Computed values

(331)-oriented vacancy-ordered double perovskite Rb2ZrCl6 surface (Fm-3m, No. 225), outermost layer 2 Cl (out of RbCl3), subsurface RbCl (out of RbCl3) and Zr, from the bulk band edges by HSE06 hybrid DFT => electron affinity 3.28 eV
Ba2InAlSe5 (Cmc21), (010) surface, ending in Se over Se and Al, from the bulk band edges by HSE06 hybrid DFT => electron affinity 4.29 eV